Simulation summary

compound, space group, system, method, remark, result
rhombohedral Ca4MgIn3, "R-3m, #166", -, r2SCAN, -, D(E) averaged from about 0.2 eV below to about 0.2 eV above E_F 0.439 states/eV per atom; G_Hill 22.78 GPa; Young's modulus E in the Hill approximation 56.23 GPa; C11 77.58 GPa; C12 19.36 GPa; C13 8.84 GPa
triclinic C18H12N2S2, "P-1, #2", external pressure of 4 GPa, BEEF-vdW, doubtful: it relaxed to a cell whose proportions differ from the given one's by over 8%, average volume per atom 9 Å³/atom
orthorhombic V6WFe, "Amm2, #38", (001) plane strained biaxially by -0.5%, PBEsol, -, average volume per atom 13 Å³/atom
AgSn2Te3, Immm, -, LDA, doubtful: it includes the strain energy of another functional's geometry, enthalpy of formation -0.2 eV per atom
tetragonal Ru3Pt2NiAl2, "P4/mmm, #123", -, PBEsol, -, average volume per atom 13 Å³/atom
tetragonal KLaSn2O6, "P4/mmm, #123", uniaxial strain ∥ [100]: -2.4%, vdW-DF-cx, doubtful, hole eff. mass (directional harmonic avg.) 2.708 m_e
orthorhombic CuMoO4 (cupric molybdate), "Cmcm, #63", uniaxial strain ∥ [100]: +1.6%, r2SCAN, -, calculated band-gap energy 0.7 eV
tetragonal Ba2SeH2, "I4/mmm, #139", "+1.6% [100] uniaxial strain, lateral dimensions fixed", HSE06, -, calculated band-gap energy 2.9 eV